Calculated properties

- hydroxylated monoclinic HfO2(001), with 7.6 bridging OH per nm², reaction O-H* + O-AlMe2* → (O)2AlMe* + CH4 (later ligand exchange; following O-H* + AlMe3 → O-AlMe2* + CH4; the grafted Al is bonded to two O and one OH of the surface), 1.06 nm² cell: rev-vdW-DF2//r2SCAN+rVV10 (remark: not checked against measurements) reaction energy to the separated products, at the best site found -0.95 eV
- interstitial O in amorphous In-Ga oxide (In:Ga = 1:1), at a site where it rests at charge 0 as a peroxide ion, with O bonded to Ga at 1.91 Å, In at 2.38 Å, and O bonded to In at 2.12 Å, In at 2.13 Å: r²SCAN (remark: a learned potential made the glass; not checked against measurements, and a related check on crystals missed; a single hole may be bound too weakly; one site in one model) Ec − ε(0/-) 0.46 eV, Ec − ε(-/2-) 0.75 eV, ε(0/-) − Ev 1.07 eV, ε(-/2-) − Ev 0.79 eV
- amorphous ternary oxide containing gallium and zinc in a mole ratio of 2 to 1, O atom (bonded to 2 Ga and 2 Zn; 2.47 Å from the defect) (the lower in coupling of 2 such) at an O vacancy with one H 2.5 Å away (charge -1; as H on metal; the missing O was bonded to 2 Ga and 2 Zn; the metals nearest to the vacant site are Zn at 1.6 Å, Ga at 2.1 Å, Ga at 2.2 Å, Zn at 2.4 Å and Ga at 3.6 Å): r²SCAN (remark: such values missed their lab check; a learned potential made the glass; metals trap two of the electrons) ¹⁷O NMR quadrupolar coupling parameter C_Q -3.11 MHz, asymmetry ηQ of the quadrupole coupling tensor 0.39
- Ag on W's site in amorphous W64B20N16, mean over sites: RPBE on r2SCAN geometries (remark: not checked against measurements; a learned potential made the glass; only 2 sites gave a value; sites were chosen for an easy hop of the host's atom) impurity–vacancy binding energy with a neighboring V_W (positive values mean attraction) 0.88 eV, vacancy exchange barrier with a neighboring W vacancy 0.15 eV, ΔEa vs W self-diffusion, vacancy hop (barrier difference − binding) -1.43 eV
- 2H-molybdenum(IV) sulfide, P_S-V_Mo complex, 2H polytype, at the measured lattice, charge -3, C1 but nearly Cs symmetry, local vibrational mode: the 2nd highest of 2, in a phonon gap: HSE06 (remark: its lab check passed, but had no case like this; the structure may be metastable in r2SCAN) wave number within the harmonic approximation 280 cm-1
- surface reaction CH3CH2OH_ads → CH2CH2OH_ads + H_ads on Ru(0001) with 9.8 × 10¹⁴ cm⁻² of preadsorbed O, surface cell area 1.02 nm²: optB88-vdW//rev-vdW-DF2 (remark: the same calculation in rev-vdW-DF2 missed its lab check on clean surfaces' barriers) activation barrier relative to the adsorbed reactant 1.07 eV, Ea of the reverse step, with the products adsorbed apart as the reference 0.31 eV, transition-state energy relative to that on the clean surface, both referenced to the gas phase -0.01 eV
- clean bixbyite Y2O3(111) with 0.5 O/nm² exchanged for S, 1.94 nm² surface cell: r2SCAN+rVV10 mean net atomic charge (Bader) before modification, surface Y that gains 1 added S neighbours 2.20 e, average Bader charge on surface Y atoms with 1 added S, after surface modification 2.16 e, mean Y–O back-bond length before modification, for back bonds that stay intact, surface Y bonded to 1 of the added S 2.297 angstrom, average backbond length to O after the modification for surface Y bound to 1 of the added S (intact backbonds only) 2.281 angstrom
- formation of AlI2* and I* from AlI3* on the Al/Ir-terminated IrAl(110) slab at an initial coverage of 15.6 Ir* per nm², surface cell area 1.02 nm²: RPBE//rev-vdW-DF2 (remark: the clean surface's value is doubtful) transition-state energy relative to that on the clean surface, both referenced to the gas phase 0.27 eV